Computed values

[a search for other structures (r2SCANh, from learned potentials' guesses)] CdSnP8 in P-1, #2: energy above this phase of the most stable alternative polymorph from a structure search = -43 meV atom⁻¹
[a search for other structures (r2SCAN, from learned potentials' guesses)] Nd2Cd5S8 in P2/m, #10: energy above this phase of the most stable alternative polymorph from a structure search = -23 meV atom⁻¹
[a search for other structures (r2SCAN+U, from learned potentials' guesses)] AlTiBO5 in Pnnm: energy above this phase of the most stable alternative polymorph from a structure search = 11 meV atom⁻¹